Ni2PCl in P3m1 | GGA-PBEsol | electronic density of states near the Fermi level (within about 0.2 eV): 0.925 states/eV per atom | average band velocity magnitude at E_F: 1.384 10⁵ m/s | spin polarization near the Fermi level: -44.39 % | largest on-site spin moment: 0.407 μ_B
orthorhombic RuCuAl in Fmmm, uniaxially strained by +0.8% along [001] | GGA-PBEsol | electronic density of states near the Fermi level (within about 0.2 eV): 0.611 states/eV per atom | strain energy per atom: 0.433 meV atom⁻¹ | tension-positive uniaxial stress: 1.125 GPa